DFT results

CaMgAu<sub>4</sub>In<sub>2</sub> in R-3m, no. 166 / DFT-PBEsol / density of states within about 0.2 eV of the Fermi level: 0.301 states/eV per atom / shear modulus (Hill average): 19.99 GPa / Young's modulus (Hill average): 55.42 GPa / elastic constant C11: 138.2 GPa / elastic constant C12: 71.08 GPa / elastic constant C13: 65.12 GPa
RuIrO4 in I41md / DFT-PBEsol / bulk modulus: 293 GPa
Sc<sub>7</sub>Ge<sub>2</sub>Te<sub>2</sub> in Imm2, no. 44 / DFT-PBEsol / energy of formation: -0.88 eV/atom
Mg<sub>2</sub>LaZn<sub>4</sub> (100) in I4/mmm, no. 139, 10.4 Å film / r2SCAN+SOC / surface energy: 1.08 J/m2
Cd4Hg3ZnS8 in Pm, neutral Hg-on-Cd antisite (site 3 of 4), 32-atom cell, from the pure elements / hybrid DFT (HSE06) (remark: doubtful: it includes the strain energy of another functional's geometry) / defect formation energy: 1.08 eV
SrCuZnGe<sub>2</sub>, (100)-cut slab, about 9 Å thick (on the ordered crystal's own axes), with In for the outermost Zn / DFT-PBEsol / work function: 3.84 eV
Sr<sub>2</sub>Zn<sub>7</sub>Al in C222, no. 21, Ba<sub>Sr</sub> defect, 1 in 6 / PET-OMAD-S (machine-learned potential) / substitution energy: 0.28 eV
HfZrCN (100) in I-4m2, no. 119, 11.5 Å film / DFT (LDA) (remark: doubtful: it includes the strain energy of another functional's geometry) / surface energy: 1.99 J/m2
MnB<sub>4</sub>, (010)-cut slab, about 11 Å thick / hybrid DFT (HSE06) / computed band gap: 0.00 eV
ordered Al<sub>0.125</sub>In<sub>0.625</sub>Ga<sub>0.25</sub>Te<sub>0.25</sub>Se<sub>0.75</sub> in Pm, no. 6 / rev-vdW-DF2 / energy of mixing from In3GaTeSe3 and Al3GaTeSe3 in the R3m structure: -2.379 meV/atom
NiAuIn<sub>4</sub> in P4/mmm, no. 123, neutral In<sub>Au</sub> defect, 24-atom cell, from the pure elements / hybrid DFT (HSE06) (remark: doubtful: it includes the strain energy of another functional's geometry) / defect formation energy: 1.17 eV
ordered LiMg<sub>0.25</sub>Zn<sub>0.25</sub>Cd<sub>0.5</sub>As in I-42m, no. 121 / hybrid DFT (HSE06) / mean electron mass: 0.10 m_e